Relaxed structures from a DFT study of CHCHC adsorbed on Si/Ti-terminated Ti5Si3(0001)

They can include metastable forms and reference structures, such as a clean host or a free molecule. Learned potentials proposed many of the starting structures, and made any amorphous part.

A slab (C3H2Si36Ti54, net moment 2.4 μB), relaxed in rev-vdW-DF2 with the first 48 atoms held:
95
Lattice="12.894 0 0 -6.447 11.1665 0 0 0 25" pbc="T T F"
Si 6.447 0.807 6
Si 2.525 1.458 6
Si 10.369 1.458 6
Ti 0 1.858 6
Ti 4.838 2.793 6
Ti 8.056 2.793 6
Si 0 4.529 6
Si 3.922 5.18 6
Si 8.972 5.18 6
Ti 6.447 5.58 6
Ti -1.609 6.515 6
Ti 1.609 6.515 6
Si 6.447 8.251 6
Si -2.525 8.902 6
Si 2.525 8.902 6
Ti 0 9.303 6
Ti -4.838 10.237 6
Ti 4.838 10.237 6
Ti 4.298 0 7.276
Ti 8.596 0 7.276
Ti -2.149 3.722 7.276
Ti 2.149 3.722 7.276
Ti -4.298 7.444 7.276
Ti 4.298 7.444 7.276
Ti 1.609 0.929 8.552
Ti 11.285 0.929 8.552
Ti 6.447 1.864 8.552
Si 3.922 2.264 8.552
Si 8.972 2.264 8.552
Si 0 2.915 8.552
Ti 4.838 4.651 8.552
Ti 8.056 4.651 8.552
Ti 0 5.586 8.552
Si -2.525 5.987 8.552
Si 2.525 5.987 8.552
Si 6.447 6.637 8.552
Ti -1.609 8.373 8.552
Ti 1.609 8.373 8.552
Ti 6.447 9.308 8.552
Si -3.922 9.709 8.552
Si 3.922 9.709 8.552
Si 0 10.36 8.552
Ti 4.298 0 9.829
Ti 8.596 0 9.829
Ti -2.149 3.722 9.829
Ti 2.149 3.722 9.829
Ti -4.298 7.444 9.829
Ti 4.298 7.444 9.829
Ti -0.012 1.821 11.024
Ti -4.876 10.246 11.025
Si 6.439 0.793 11.057
Si 2.551 1.472 11.079
Ti 4.863 2.808 11.081
Ti 8.021 2.812 11.078
Si -0.006 4.464 11.146
Si 3.906 5.181 11.057
Si 8.994 5.193 11.075
Ti 6.446 5.542 11.08
Ti -1.57 6.538 11.103
Ti 1.58 6.5 11.079
Si -2.585 8.93 11.145
Si 2.528 8.904 11.076
Ti -0.029 9.285 11.08
Ti 4.869 10.256 11.099
Si 10.328 1.476 11.159
Si 6.442 8.208 11.159
Ti 4.351 0.035 12.535
Ti 8.49 0.014 12.507
Ti 10.684 3.747 12.549
Ti 2.206 3.751 12.535
Ti 4.259 7.346 12.507
Ti 8.585 7.381 12.549
Ti 1.468 8.292 13.374
Ti 1.58 0.913 13.451
Ti 6.445 1.833 13.464
Si -0.004 2.973 13.486
Ti 4.811 4.665 13.462
Ti 8.062 4.654 13.468
Ti -0.011 5.589 13.503
Ti -1.614 8.364 13.504
Si 3.816 9.648 13.473
Si -3.874 9.678 13.488
Ti 11.337 0.821 13.626
Ti 6.379 9.408 13.627
Si 3.966 2.29 13.688
Si 8.933 2.264 13.663
Si -2.498 6.003 13.737
Si 6.428 6.604 13.667
Si 2.47 6.005 13.751
Si -0.012 10.303 13.752
C 0.222 0.129 14.592
C 4.605 10.102 15.126
C 5.771 10.78 15.541
H 3.954 9.725 15.928
H 5.957 10.891 16.621

A slab (C3H2Si36Ti54, net moment 0.6 μB), relaxed in rev-vdW-DF2 with the first 48 atoms held:
95
Lattice="12.894 0 0 -6.447 11.1665 0 0 0 25" pbc="T T F"
Si 6.447 0.807 6
Si 2.525 1.458 6
Si 10.369 1.458 6
Ti 0 1.858 6
Ti 4.838 2.793 6
Ti 8.056 2.793 6
Si 0 4.529 6
Si 3.922 5.18 6
Si 8.972 5.18 6
Ti 6.447 5.58 6
Ti -1.609 6.515 6
Ti 1.609 6.515 6
Si 6.447 8.251 6
Si -2.525 8.902 6
Si 2.525 8.902 6
Ti 0 9.303 6
Ti -4.838 10.237 6
Ti 4.838 10.237 6
Ti 4.298 0 7.276
Ti 8.596 0 7.276
Ti -2.149 3.722 7.276
Ti 2.149 3.722 7.276
Ti -4.298 7.444 7.276
Ti 4.298 7.444 7.276
Ti 1.609 0.929 8.552
Ti 11.285 0.929 8.552
Ti 6.447 1.864 8.552
Si 3.922 2.264 8.552
Si 8.972 2.264 8.552
Si 0 2.915 8.552
Ti 4.838 4.651 8.552
Ti 8.056 4.651 8.552
Ti 0 5.586 8.552
Si -2.525 5.987 8.552
Si 2.525 5.987 8.552
Si 6.447 6.637 8.552
Ti -1.609 8.373 8.552
Ti 1.609 8.373 8.552
Ti 6.447 9.308 8.552
Si -3.922 9.709 8.552
Si 3.922 9.709 8.552
Si 0 10.36 8.552
Ti 4.298 0 9.829
Ti 8.596 0 9.829
Ti -2.149 3.722 9.829
Ti 2.149 3.722 9.829
Ti -4.298 7.444 9.829
Ti 4.298 7.444 9.829
Ti 4.872 2.817 11.033
Ti 8.021 2.817 11.034
Si 6.447 0.772 11.053
Si 2.581 1.496 11.137
Si 10.313 1.497 11.137
Ti 0 1.806 11.098
Si 0 4.498 11.078
Ti 6.447 5.576 11.122
Ti -1.579 6.531 11.081
Ti 1.579 6.532 11.08
Si 6.447 8.263 11.079
Si -2.534 8.917 11.064
Si 2.535 8.917 11.064
Ti 0 9.267 11.083
Ti -4.83 10.275 11.067
Ti 4.83 10.275 11.068
Si 3.895 5.203 11.16
Si 8.998 5.202 11.159
Ti -4.238 7.509 12.494
Ti 4.241 7.511 12.495
Ti -2.115 11.124 12.53
Ti 2.115 11.125 12.531
Ti -2.103 3.761 12.551
Ti 2.102 3.759 12.551
Ti 6.447 1.903 13.387
Ti 6.447 9.509 13.384
Ti 1.596 0.927 13.49
Ti 11.296 0.928 13.491
Si 3.869 2.234 13.515
Si 9.024 2.235 13.515
Ti 0.001 5.574 13.469
Ti -1.635 8.382 13.462
Ti 1.635 8.381 13.462
Si 6.448 6.88 13.584
Si 0 2.88 13.727
Ti 4.956 4.626 13.657
Ti 7.94 4.628 13.658
Si -2.514 6.007 13.679
Si 2.517 6.006 13.675
Si -3.946 9.745 13.709
Si 3.946 9.745 13.708
Si 0 10.307 13.712
C 6.447 5.618 14.814
C 6.448 3.299 14.878
H 6.448 2.331 15.459
C 6.447 4.486 15.628
H 6.446 4.508 16.728
